Ca₄Sn₃GeN₈ in #166, neutral Ca vacancy (site 2 of 2), supercell of 32 atoms; HSE; calculated widest gap in the density of states around EF 1.778 eV; calculated electronic gap between occupied and empty levels 0.000 eV; M_tot per cell 2 Bohr magnetons; maximum local spin moment 0.207 Bohr magnetons
Mg₅Zn₄ in #139; r²SCAN; calculated VBM–CBM gap 0.00 eV
Ba₃Pd₂PtMn₃Ga₃ in #8; HSE12s; DOS near EF (about ±0.4 eV) 0.423 states/eV per atom; spin polarization near the Fermi level 9.08 %; maximum local spin moment 4.497 Bohr magnetons
URuSn in #157, substitutional In on the Sn site, substitution level 1/9; GGA-PBEsol; energy of substitution 0.64 eV
(001)-oriented Ru₅Ir₆Co surface in #71, t_film = 5.7 Å; GGA-PBEsol; DOS near EF (about ±0.2 eV) 1.502 states/eV per atom; spin polarization near the Fermi level -8.84 %; maximum local spin moment 1.141 Bohr magnetons
wurtzite InN in P63mc, Fe substituting for In, 1 in 18; B3PW91; calculated widest gap in the density of states around EF 1.002 eV; calculated electronic gap between occupied and empty levels 1.002 eV; M_tot per cell 4.998 Bohr magnetons; maximum local spin moment 3.971 Bohr magnetons; vs experiment: undoped InN (P63mc): band gap 0.7 eV (approximate)
BeHgGeSe₄ in #82, neutral Ge vacancy, supercell size: 35 atoms, reference: pure elements; GGA-PBEsol; defect formation enthalpy ΔHf 4.06 eV
(110)-oriented Hf₂NiAg₃ surface in #99, t_film = 9.7 Å; AM05; DOS near EF (about ±0.2 eV) 0.663 states/eV per atom; maximum local spin moment 0.001 Bohr magnetons